Calculated properties

r2SCAN run on rock-salt silver monofluoride finished: ε_2^inter(3 eV) = 1.7, ε_2^inter(5 eV) = 1.8
r2SCAN run on hexagonal LaZn3N3 (space group P63/mmc) finished: lanthanum 5d occupation number per atom = 1.5, VBM-referenced center of mass of the occupied La 5d partial DOS = -3.08 eV, lanthanum 4f occupation number per atom = 0.3, VBM-referenced center of mass of the occupied La 4f partial DOS = -1.97 eV, zinc 3d occupation number per atom = 10, VBM-referenced center of mass of the occupied Zn 3d partial DOS = -6.35 eV
r2SCAN run on monoclinic NaCa2PuO6 (space group P21/c) finished: distance between the nearest plutonium and oxygen atoms = 1.98 angstrom, distance between the nearest sodium and oxygen atoms = 2.27 angstrom, distance between the nearest calcium and oxygen atoms = 2.33 angstrom
HSE06 run on triclinic C4H8Li2N8O10 (space group P-1) finished: theoretical E_g = 3.7 eV
r2SCAN run on tetragonal Ti2CrNiRh2Al2 (space group P-4m2) finished: formation enthalpy = -0.7 eV atom⁻¹
r2SCAN+rVV10 run on monoclinic RhTeAt (space group C2/m) finished: astatine 6p occupation number per atom = 5.1, VBM-referenced center of mass of the occupied At 6p partial DOS = -3.32 eV
r2SCAN+rVV10 run on triclinic C7H3AsF8N4S3 (space group P-1) finished: average atomic basin volume of carbon from Bader analysis = 9.7 Å^3, average atomic basin volume of hydrogen from Bader analysis = 6.2 Å^3, average atomic basin volume of arsenic from Bader analysis = 5.0 Å^3, average atomic basin volume of nitrogen from Bader analysis = 15.6 Å^3, average atomic basin volume of sulfur from Bader analysis = 17.2 Å^3, average atomic basin volume of fluorine from Bader analysis = 14.8 Å^3
r2SCAN+rVV10 run on monoclinic In3SnBi4 (space group C2/m) finished: reflectance at a wavelength of 450 nm = 73 %, reflectance at a wavelength of 550 nm = 76 %, reflectance at a wavelength of 633 nm = 75 %, reflectance at a wavelength of 650 nm = 75 %
r2SCAN run on tetragonal SrMg4Sn3 (space group P4/mmm) finished: 4d-projected local density of states at the Fermi level per eV per strontium atom = 0.12, 5s-projected local density of states at the Fermi level per eV per tin atom = 0.012, 5p-projected local density of states at the Fermi level per eV per tin atom = 0.17
r2SCAN run on tetragonal FePd6In (space group P4/mmm) finished: shear modulus of elasticity = 52.0 GPa, elastic modulus = 142 GPa, transverse contraction ratio = 0.36, crystallographic density D_x = 11.1 g cm⁻³, bulk modulus −V(∂P/∂V) = 171 GPa, Ranganathan–Ostoja-Starzewski anisotropy index = 1.2
r2SCAN run on AuGeTe (space group Pca21) finished: ε_2^inter(3 eV) = 21, ε_2^inter(5 eV) = 6.3
r2SCAN run on tetragonal SrPtCuGe2 (space group I-4m2) finished: ε_2^inter(3 eV) = 11, ε_2^inter(5 eV) = 6.8
r2SCAN run on cubic Sc4Ru7Si6 (space group Im-3m) finished: reflectance at a wavelength of 450 nm = 55 %, reflectance at a wavelength of 550 nm = 52 %, reflectance at a wavelength of 633 nm = 52 %, reflectance at a wavelength of 650 nm = 53 %
r2SCAN run on trigonal yttrium(III) hydride (YH3) (space group P-3c1) finished: yttrium 4d occupation number per atom = 1.9, VBM-referenced center of mass of the occupied Y 4d partial DOS = -3.72 eV, hydrogen 1s occupation number per atom = 1.2, VBM-referenced center of mass of the occupied H 1s partial DOS = -4.02 eV
r2SCAN run on monoclinic KCuMnSe3 (space group P21/m) finished: mean atomic volume = 23 Å³/atom
r2SCAN+rVV10 shifted to the HSE06 gap run on trigonal W3MoTe4Se4 (space group P3m1) finished: theoretical blueshift of the absorption onset from the bandgap = 0.91 eV, threshold energy for direct absorption of 10 per micrometer = 1.80 eV, linear absorption coefficient (direct transitions, 589 nm) = 23 per μm, ideal solar cell efficiency for a 0.5 μm thick absorber with direct absorption only = 8.7 %
r2SCAN run on cubic LaZn2 (space group Fd-3m) finished: ε_2^inter(3 eV) = 8.7, ε_2^inter(5 eV) = 7.5
r2SCAN run on monoclinic K2PtRh2O6 (space group C2/m) finished: oxygen 2p occupation number per atom = 4.9, VBM-referenced center of mass of the occupied O 2p partial DOS = -4.35 eV
r2SCAN run on monoclinic Nb6O13 (space group C2/m) finished: mean atomic volume = 14 Å³/atom
r2SCAN run on Ca2IrPtSn4 (space group Amm2) finished: ε_2^inter(0.5 eV) = 39, ε_2^inter(0.75 eV) = 28, ε_2^inter(1 eV) = 21, ε_2^inter(1.25 eV) = 22, ε_2^inter(1.5 eV) = 20, ε_2^inter(2 eV) = 17
r2SCAN run on LiTlPdF6 (space group P42nm) finished: energy above the convex hull = 35 meV atom⁻¹, cohesive energy = 3.50 eV atom⁻¹, crystallographic density D_x = 5.95 g cm⁻³, formation energy E_f calculated with spin–orbit coupling (SOC) = -2.040 eV atom⁻¹
r2SCAN run on rhombohedral La3Rh2Pt7 (space group R-3m) finished: real part ε_1 of the complex permittivity for 633 nm light = -5.9, imaginary permittivity ε″ at 633 nm = 27
r2SCAN run on tetragonal Ni2AuAl (space group P4/mmm) finished: unscreened plasma frequency = 5.40 eV, square root of the mean-square Fermi velocity = 5.32 ×10⁵ m/s, electrical resistivity times electron MFP = 9.51 ×10⁻¹⁶ Ω m², smallest intraband plasma frequency = 5.38 eV, largest principal value of ω_p = 5.42 eV, ρλ product along the best axis = 9.35 ×10⁻¹⁶ Ω m²
r2SCAN run on CaCu4Zn (space group F-43m) finished: reflection dip wavelength λ_dip = 740 nm, dip reflectivity R_dip = 54 %
r2SCAN run on orthorhombic Ni2Ir (space group Cmcm) finished: 3d-projected local density of states at the Fermi level per eV per nickel atom = 1.28, 5d-projected local density of states at the Fermi level per eV per iridium atom = 1.09
r2SCAN run on tetragonal ScZrFeRh (space group P4mm) finished: maximum local spin magnetic moment μ_spin within a sphere = 1.24 μB
r2SCAN run on orthorhombic Sr3Cu2Al2 (space group Pbcm) finished: magnetization M = 0.0 μB/atom
r2SCAN run on monoclinic Ti2NiPtSn2 (space group Pm) finished: shear modulus of elasticity = 67.6 GPa, elastic modulus = 175 GPa, transverse contraction ratio = 0.30, crystallographic density D_x = 8.78 g cm⁻³, bulk modulus −V(∂P/∂V) = 143 GPa, Ranganathan–Ostoja-Starzewski anisotropy index = 0.02
r2SCAN+rVV10 run on C11H16Cl2HgN4 (space group P-1) finished: theoretical E_g = 3.8 eV
r2SCAN run on hexagonal CaRh6Si4 (space group P-6m2) finished: stiffness matrix element C11 = 322 GPa, stiffness matrix element C12 = 132 GPa, stiffness matrix element C13 = 164 GPa, stiffness matrix element C33 = 297 GPa, stiffness matrix element C44 = 109 GPa
r2SCAN run on Ni2TiGe (space group Fm-3m) finished: reflection dip wavelength λ_dip = 740 nm, dip reflectivity R_dip = 36 %
r2SCAN + spin-orbit coupling run on arsenopyrite-type RuSbS finished: r2SCAN band gap with spin-orbit coupling = 1.05 eV